r2SCAN gives an H atom (neighbours Zn at 1.70 Å (which has 4 O), In at 2.41 Å (4 O); nearest O at 2.34 and 2.62 Å) at an O vacancy holding two H (charge +1; as two H on metals; the missing O was bonded to 3 In; nearest metals In at 2.1 Å, In at 2.1 Å, In at 2.2 Å, Zn at 3.3 Å and Zn at 3.4 Å) in amorphous indium zinc oxide with an atomic In:Zn ratio of 5:1 (remark: a learned potential made the glass; the structure isn't a minimum in HSE06; this form is never the stable one in HSE06) a spin-up minus spin-down s-electron count in the atomic PAW sphere of 0.178 electrons.

ωB97M-V//ωB97X-D3(BJ) gives the gas-phase dissociation HfCl2(NMe2)2⁺ → HfCl(NMe2)2 + Cl⁺ (remark: not checked against measurements) an energy of dissociation at 0 K of 10.61 eV.